First-principles data

[r2SCAN] Au (space group Fm-3m), in shear on (111) along [-1-12], other stresses relaxed: volumetric strain at a shear strain of 1.4% = 0.0 %, volumetric strain at a shear strain of 3.5% = 0.0 %, volumetric strain at a shear strain of 7% = 0.2 %
[PBEsol + dilute-defect thermodynamics] Mo5Si3 (space group I4/mcm), 0.2 at.% excess Si (remark: the same calculation in r2SCAN missed its lab check on diffusion in compounds; a lower path may exist): effective diffusion activation energy parallel to c at 300 °C, divacancy mechanism, including formation and migration terms = 5.13 eV
[PBE0-D3(BJ)/SMD//B3LYP-D4] aqueous hydrolysis of the silicon–nitrogen bond by H2O in silicon nitride modeled as the Si(NH2)2(OH)-NH2 cluster, 3 additional explicit water molecules, pure water, associative mechanism (remark: this method missed its lab check): G(reactant complex) − G(separated reactants) at 25 °C = 2.6 kJ/mol, ΔG_TS1 vs. isolated reactants (Si–O bond making plus 2 H transfers, T = 25 °C) = 49.2 kJ/mol, free energy ΔG of the reaction intermediate referenced to infinitely separated reactants (adduct, 25 °C) = -9.9 kJ/mol, free energy of the second transition state (Si–N bond breaking) relative to the isolated reactants at 25 °C = -1.8 kJ/mol, Gibbs free energy change from the separated reactants to the product complex at 25 °C = -64.8 kJ/mol
[transition-state theory on rev-vdW-DF2//r2SCAN+rVV10] bare Ru(0001), reaction Ti(NMe2)4 → Ti(NMe2)3* + NMe2* (Ti(NMe2)4 = tetrakis(dimethylamido)titanium) at a full inhibitor layer of butanethiol (bound by BuSH → C4H9S* + ½ H2; 5.7 per nm²), less one molecule per cell,, 1.57 nm² cell, gas at 10 Pa (remark: not checked against measurements; from a constrained structure, not a true saddle; the final products' energy is unknown; with estimated vibrations): base-10 logarithm of the per-site net rate in s⁻¹ at 150 °C, assuming no competing reactions = -63.5, base-10 logarithm of the per-site net rate in s⁻¹ at 250 °C, assuming no competing reactions = -52.7, base-10 logarithm of the per-site net rate in s⁻¹ at 350 °C, assuming no competing reactions = -45.3
[rev-vdW-DF2] Al/Ni-terminated NiAl(110) with adsorbed AlCl2I (remark: a pose with a barely broken bond is lower; some starts fell apart, so it may be short-lived): change in zero-point energy upon adsorption = 0.01 eV, sum of net atomic Bader charges over the adsorbate = -0.07 e, ΔΦ_ads at an area of 0.94 nm² per adsorbate = 0.32 eV, top harmonic vibrational frequency of the adsorbed species = 477 1/cm
[r2SCAN] amorphous In-Ga-Zn oxide (In:Ga:Zn = 5:1:6), O atom (bonded to 2 In and 1 Zn; 3.10 Å from the defect) at an O vacancy holding one H (charge -1; as H on metal; the missing O was bonded to 3 In; nearest metals In at 1.9 Å, In at 2.2 Å, In at 2.4 Å, In at 2.5 Å and Ga at 3.6 Å) (remark: such values missed their lab check; a learned potential made the glass; it may ionize in a larger cell; metals trap two of the electrons, and in HSE06 such forms are almost never as stable as charge +1; includes a lasting rearrangement of the glass): ¹⁷O C_Q = 4.93 MHz, quadrupolar asymmetry parameter ηQ = 0.71
[B2GP-PLYP-D3(BJ)//ωB97X-D3(BJ)] gaseous Fe(NO)2⁺, doublet, cation of: dinitrosyliron (remark: the quartet is spin-contaminated, so the true gap may differ much): relative electronic energy of the quartet state (doublet = 0) = 0.42 eV
[r2SCAN on HSE06 geometries] InGaZnO4 (space group P2/m), Fe on Ga's site, Ga and Zn ordered in rows, charge 0, spin 5/2, about Cs symmetry, nucleus: O with 1 Ga at 1.88 Å, 1 Fe at 1.92 Å and 1 Zn at 1.99 Å, 1.92 Å from the atom with the most spin, mean of 2 alike (remark: in a test radical the isotropic part was over 25% off the all-electron value): ¹⁷O A_iso = -15.0 MHz, ¹⁷O anisotropic hfi parameter (A∥ − a)/2 = -2.17 MHz